PbLa2Sb2Te2Se (P4/nmm), (001) surface by DFT-PBEsol -> vacuum work function 4.34 eV